- BaH₂O₇Cl₂ (space group C2/c, No. 15), phosphorus substitutional on oxygen (P_O) (site 4 of 4), 1/14 substitution: r2SCAN total magnetic moment per cell 1 Bohr magnetons, largest atomic spin magnetic moment 0.406 Bohr magnetons
- Lu2Si2O7 (space group C2/m), Rh substituting for Si, 25% Rh: r2SCAN total magnetic moment per cell 1 Bohr magnetons, largest atomic spin magnetic moment 0.496 Bohr magnetons
- Cs₅F₄Cl (space group C2/m, No. 12), neutral interstitial hydrogen (Hᵢ), 30-site supercell: TM (remark: doubtful: the moment doesn't fit the electron count, so bands are partly filled on this k-mesh) total magnetic moment per cell 0.750 Bohr magnetons, largest atomic spin magnetic moment 0.026 Bohr magnetons
- rock-salt SrO (space group Fm-3m, No. 225), tungsten substitutional on strontium (W_Sr), 1/16 substitution: SOGGA11 total magnetic moment per cell 2.001 Bohr magnetons, largest atomic spin magnetic moment 1.434 Bohr magnetons